DFT results

NaPdO6Br [P312] was studied in DD-RSH-CAM, where its calculated energy band gap equals 4.63 eV.

Within GW (G0W0@r2SCAN), TlInSeCl6 [I-4] (-1.6% uniaxial strain along [001]) is found to have a calculated energy band gap of 3.69 eV.

Within N12, ScAlN2 [P4/mmm] (+1.6% biaxial strain in the (001) plane) is found to have a calculated energy band gap of 0.62 eV.

Within r²SCAN, Sn5STe4 [C2/m] (remark: doubtful: the gap is so narrow that the bands may be crossed or inverted) is found to have a calculated energy band gap of 0.03 eV.

As measured, unstrained BaO (rocksalt, Fm-3m) has a band gap of 4.0 eV. rock-salt BaO [Fm-3m] (-1% biaxial strain in the (001) plane) was studied in DFT-LDA, where its calculated energy band gap equals 1.59 eV.

Within HSE, half-Heusler HfPdSn (-1.2% biaxial strain in the (111) plane) is found to have a calculated energy band gap of 0.55 eV.

Ag2InGaO4 [R-3m] (1 + 1 superlattice) was studied in HSE, where its calculated energy band gap equals 1.72 eV.

ScSnIO6 [P312] was studied in HISS, where its calculated energy band gap equals 3.31 eV.

HfOSe [P4/nmm] (on the lattice of HfOS) was studied in DFT-LDA, where its calculated energy band gap equals 0.44 eV.

Within DFT-LDA, Ga2Al2N3Sb [P3m1] (at 5 GPa) is found to have a calculated energy band gap of 0.00 eV.

Within DFT-LDA, HfTaN2 [P-3m1] is found to have a calculated energy band gap of 0.00 eV.

HfZrGe2O8 [Cm] (at 10 GPa) was studied in HSE, where its calculated energy band gap equals 5.90 eV.

Within HSE, W2GeP [P4mm] is found to have a calculated energy band gap of 0.00 eV.

Within r2SCANh, BaSrGe4Sb4 [P2/m] is found to have a calculated energy band gap of 0.25 eV.

Nb4SiC2P [P-6m2] was studied in BEEF-vdW, where its calculated energy band gap equals 0.00 eV.

Si5GeP6 [Cm] was studied in GW (G0W0@PBEsol), where its calculated energy band gap equals 0.98 eV.